Simulation summary

r2SCAN gives an O atom (bonded to 1 In, 1 Ga and 2 Zn; 3.43 Å from the defect) at interstitial H (charge +1; as a hydroxyl; nearest metals Ga at 2.6 Å, In at 2.6 Å, Zn at 2.6 Å, Zn at 2.9 Å and Ga at 3.2 Å) in amorphous InGaZnO4 (a-InGaZnO4) (remark: such values missed their lab check; a learned potential made the glass; includes a lasting rearrangement of the glass) an oxygen-17 quadrupolar coupling C_Q of 3.23 MHz and a ηQ of 0.55.